DFT results

Formula	Symmetry	Method	Remark	Result
pseudo-orthorhombic CAS2	-	DFT-r2SCAN	signs depend on the cell's orientation	piezoelectric modulus d14 0.8 pC/N; piezoelectric modulus d16 -1.9 pC/N; piezoelectric modulus d21 -4.2 pC/N; piezoelectric modulus d22 3.3 pC/N; piezoelectric modulus d23 0.1 pC/N; piezoelectric modulus d25 0.0 pC/N
triclinic MnInCr2O6	#1	r2SCAN+U and HSE06	signs depend on the cell's orientation	piezoelectric modulus d11 -2.8 pC/N; piezoelectric modulus d12 2.7 pC/N; piezoelectric modulus d13 0.6 pC/N; piezoelectric modulus d14 -3.3 pC/N; piezoelectric modulus d15 -0.6 pC/N; piezoelectric modulus d16 -1.3 pC/N